Calculated properties

Q: What does HSE06 on r2SCAN geometries give for an O atom (bonded to 1 Ga and 2 Zn; to 1 In, 1 Ga and 2 Zn without the defect; 2.66 Å from the defect) at an O vacancy holding one H (charge -1; as H on metal; the missing O was bonded to 2 In and 2 Ga; nearest metals Ga at 1.8 Å, Ga at 2.3 Å, In at 2.5 Å, Zn at 3.4 Å and In at 3.5 Å) in amorphous phase of InGaZnO4 (270 K/ps quench) (remark: such values missed their lab check; a learned potential made the glass; the structure isn't a minimum in HSE06; it may ionize in a larger cell; metals trap two of the electrons, and in HSE06 such forms are almost never as stable as charge +1; includes a lasting rearrangement of the glass; the sign means little, as η is near 1)?
A: The nuclear quadrupole coupling constant C_Q of ¹⁷O is 5.43 MHz.

Task: estimate the r2SCAN with semicore states result for an O atom (bonded to 2 In and 1 Zn at 1.91 to 2.12 Å) in a-InGaZnO (In:Ga:Zn = 3:1:2) (quenched, defect-free, sample ID 3) (remark: such values missed their lab check; a learned potential made the glass; the sign means little, as η is near 1).
Answer: nuclear quadrupole coupling constant C_Q of ¹⁷O 3.04 MHz

Q: What does r2SCAN give for an O atom (bonded to 2 In and 1 Ga; 2.92 Å from the defect) at an O vacancy (charge +2; the missing O was bonded to 2 In and 1 Ga; nearest metals In at 2.4 Å, Ga at 2.6 Å, Ga at 2.8 Å, In at 3.0 Å and Ga at 3.2 Å) in a-InGaZnO (In:Ga:Zn = 1:2:1) (remark: such values missed their lab check; a learned potential made the glass)?
A: The nuclear quadrupole coupling constant C_Q of ¹⁷O is 4.99 MHz and the quadrupolar asymmetry parameter ηQ is 0.65.

Task: estimate the HSE06 on r2SCAN geometries result for an O atom (bonded to 1 In, 1 Ga and 1 Zn; 2.66 Å from the defect) at an O vacancy (charge 0; the missing O was bonded to 2 Ga and 1 Zn; nearest metals Ga at 1.5 Å, Ga at 1.8 Å, Ga at 3.2 Å, Zn at 3.3 Å and Zn at 3.4 Å) in a-InGaZnO (In:Ga:Zn = 1:1:2) (remark: such values missed their lab check; a learned potential made the glass; includes a lasting rearrangement of the glass).
Answer: nuclear quadrupole coupling constant C_Q of ¹⁷O -5.18 MHz